At the DFT (r2SCAN) level, NbV2Si in Cmcm shows a V–Si nearest-neighbor distance of 2.42 Å and a Nb–Si nearest-neighbor distance of 2.61 Å. According to r2SCAN+rVV10, LiPtCl4 in C2/c has a Pt–Cl nearest-neighbor distance of 2.33 Å and a Li–Cl nearest-neighbor distance of 2.51 Å. At the DFT (r2SCAN) level, Hf2TiNi2Pd2P4 in Pm shows a Ni–P nearest-neighbor distance of 2.27 Å, a Pd–P nearest-neighbor distance of 2.40 Å, a Ti–P nearest-neighbor distance of 2.40 Å and a Hf–P nearest-neighbor distance of 2.60 Å. At the DFT (r2SCAN) level, Br2 H4 N1 Rb1 in I41/amd, tetragonal shows a N–H nearest-neighbor distance of 1.02 Å, a H–Br nearest-neighbor distance of 2.62 Å and a Rb–Br nearest-neighbor distance of 3.42 Å. At the DFT (r2SCAN) level, P8 Pd1 Ti11 in Pbam, orthorhombic shows a Ti–P nearest-neighbor distance of 2.42 Å and a Pd–P nearest-neighbor distance of 2.46 Å. According to DFT (r2SCAN), Ir1 Nb1 Ni2 in P4/mmm, tetragonal has a Nb–Ir nearest-neighbor distance of 2.63 Å and a NN Ni–Ni separation of 2.63 Å. According to DFT (r2SCAN), ordered AgIn0.5Ga0.5 in R-3m, rhombohedral has an Ag–Ga nearest-neighbor distance of 2.78 Å and an Ag–In nearest-neighbor distance of 3.00 Å. According to DFT (r2SCAN), BaIn5 in Cmmm has a NN In–In separation of 3.06 Å and a Ba–In nearest-neighbor distance of 3.56 Å. According to DFT (r2SCAN), Cs2RbRuF6 in Fm-3m has a Ru–F nearest-neighbor distance of 2.00 Å, a Rb–F nearest-neighbor distance of 2.64 Å and a Cs–F nearest-neighbor distance of 3.30 Å. According to DFT (r2SCAN), As1 P2 Sc3 in Pnma, orthorhombic has a Sc–P nearest-neighbor distance of 2.65 Å and a Sc–As nearest-neighbor distance of 2.69 Å. At the DFT (r2SCAN) level, CePtGe in Pmmn shows a Pt–Ge nearest-neighbor distance of 2.57 Å, a Ce–Pt nearest-neighbor distance of 2.97 Å and a Ce–Ge nearest-neighbor distance of 3.07 Å. At the DFT (r2SCAN) level, Ca1 Sn5 in Cmmm, orthorhombic shows a NN Sn–Sn separation of 3.01 Å and a Ca–Sn nearest-neighbor distance of 3.26 Å. According to DFT (r2SCAN), Cs1 O8 Ru2 Tl1 in C2/m, monoclinic has a Ru–O nearest-neighbor distance of 1.72 Å, a Tl–O nearest-neighbor distance of 2.75 Å and a Cs–O nearest-neighbor distance of 3.09 Å. According to DFT (r2SCAN), Hf4AuSiC2 in P-6m2 has a Hf–C nearest-neighbor distance of 2.28 Å, a Hf–Si nearest-neighbor distance of 2.80 Å and a Hf–Au nearest-neighbor distance of 2.93 Å. According to DFT (r2SCAN), Al3 Fe1 Ge2 La3 in P-62m, hexagonal has a Fe–Al nearest-neighbor distance of 2.71 Å, an Al–Ge nearest-neighbor distance of 2.95 Å and a La–Fe nearest-neighbor distance of 2.97 Å. According to DFT (r2SCAN), Na3 Np3 S8 Sn1 in R-3m, rhombohedral has a Sn–S nearest-neighbor distance of 2.66 Å, a Np–S nearest-neighbor distance of 2.79 Å and a Na–S nearest-neighbor distance of 2.93 Å. At the r2SCAN+rVV10 level, Cs3 Se6 U2 Y1 in C2/m, monoclinic shows an Y–Se nearest-neighbor distance of 2.90 Å, a U–Se nearest-neighbor distance of 2.96 Å and a Cs–Se nearest-neighbor distance of 3.57 Å. According to r2SCAN+U, Am2 Mn1 O7 Sb1 in Imma, orthorhombic has a Sb–O nearest-neighbor distance of 1.98 Å, a Mn–O nearest-neighbor distance of 2.01 Å and an Am–O nearest-neighbor distance of 2.24 Å. According to r2SCAN+rVV10, C2 Cl4 S2 in P21/c, monoclinic has a C–Cl nearest-neighbor distance of 1.78 Å and a C–S nearest-neighbor distance of 1.82 Å. According to DFT (r2SCAN), ordered Mg2.5Zn0.5Ga2 in P4/mmm, tetragonal has a Mg–Zn nearest-neighbor distance of 2.82 Å and a Mg–Ga nearest-neighbor distance of 2.89 Å. According to r2SCAN+rVV10, Cl12 Rb4 Sb1 Tl1 in P4/mmm, tetragonal has a Sb–Cl nearest-neighbor distance of 2.39 Å, a Tl–Cl nearest-neighbor distance of 2.58 Å and a Rb–Cl nearest-neighbor distance of 3.39 Å. At the DFT (r2SCAN) level, Ca1 In1 La1 in P3m1, trigonal shows a Ca–In nearest-neighbor distance of 3.21 Å, a La–In nearest-neighbor distance of 3.22 Å and a Ca–La nearest-neighbor distance of 3.57 Å. At the DFT (r2SCAN) level, Ge1 Ni6 Ti1 in P4/mmm, tetragonal shows a Ni–Ge nearest-neighbor distance of 2.50 Å, a NN Ni–Ni separation of 2.50 Å and a Ti–Ni nearest-neighbor distance of 2.52 Å. At the r2SCAN+rVV10 level, C11H9NO4 in P-1, triclinic shows a H–N nearest-neighbor distance of 1.01 Å, a H–O nearest-neighbor distance of 1.01 Å, a C–H nearest-neighbor distance of 1.08 Å, a C–O nearest-neighbor distance of 1.23 Å, a C–N nearest-neighbor distance of 1.36 Å and a NN C–C separation of 1.38 Å. According to DFT (r2SCAN), Cr1 Cu1 Pt2 in Pmmm, orthorhombic has a Pt–Cu nearest-neighbor distance of 2.66 Å and a Cr–Pt nearest-neighbor distance of 2.68 Å. According to r2SCAN+U, Mn1 O9 Ra3 Ta2 in P-3m1, trigonal has a Ta–O nearest-neighbor distance of 1.93 Å, a Mn–O nearest-neighbor distance of 2.23 Å and a Ra–O nearest-neighbor distance of 2.93 Å. At the DFT (r2SCAN) level, Ni5Zn4 in I4/mmm shows a Ni–Zn nearest-neighbor distance of 2.40 Å and a NN Ni–Ni separation of 2.49 Å. At the DFT (r2SCAN) level, Ba2LaZn6 in P6/mmm shows a NN Zn–Zn separation of 2.62 Å, a La–Zn nearest-neighbor distance of 3.35 Å and a Ba–Zn nearest-neighbor distance of 3.43 Å. At the DFT (r2SCAN) level, Tb3 Tl5 in Cmcm, orthorhombic shows a Tb–Tl nearest-neighbor distance of 3.09 Å and a NN Tl–Tl separation of 3.12 Å. At the DFT (r2SCAN) level, Mg2 Pd5 Pt1 in Pbam, orthorhombic shows a Pd–Pt nearest-neighbor distance of 2.76 Å and a Mg–Pd nearest-neighbor distance of 2.77 Å. At the r2SCAN+rVV10 level, LaAcAs2 in R-3m shows a La–As nearest-neighbor distance of 3.11 Å and an Ac–As nearest-neighbor distance of 3.19 Å. At the DFT (r2SCAN) level, B1 N1 Ni1 Zr1 in P4/nmm, tetragonal shows a B–N nearest-neighbor distance of 1.49 Å, a Ni–B nearest-neighbor distance of 2.07 Å and a Zr–N nearest-neighbor distance of 2.22 Å.